Calculated properties

Task: estimate the r2SCAN result for rhombohedral C4 N1 Nb5 (space group R3̄m) (at 5 GPa).
Answer: lattice constant a 3.143 Å, lattice constant c 38.55 Å, density 7.955 g/cm³, mean distance to the nearest neighbour 2.210 Å, shortest distance from C to its first shell of neighbours 2.185 Å and longest distance from C to its first shell of neighbours 2.239 Å

Task: estimate the r2SCAN result for cubic C1 Ga1 Rh3 (space group Pm3̄m).
Answer: bulk modulus 239 GPa

Q: What does rigid-ion Morse (force field) give for rhombohedral Al3 Cr1 Ni2 O8 (space group R3̄m)?
A: The volume is 10 Å³ per atom.

Task: estimate the r2SCAN result for tetragonal Ag2 Mn1 O2 Se2 Sr2 (space group I4/mmm).
Answer: calculated band gap 0.0 eV

Q: What does evGW0@PBEsol give for tetragonal Pb5 S2 Se1 Te2 (space group I4mm) (at 2 GPa)?
A: The calculated smallest direct gap is 0.580 eV.

Q: What does r2SCAN give for Co2CuAl4 (space group R-3m)?
A: The volume is 13 Å³ per atom.

Q: What does PBEsol give for hexagonal In1 Pd3 Sn2 (space group P6̄m2)?
A: The formation energy is -0.5 eV per atom.

Q: What does SOGGA give for RuNi4Al5 (space group P3m1) (at 2 GPa)?
A: The density of states within about 0.2 eV of the Fermi level is 0.666 states/eV per atom.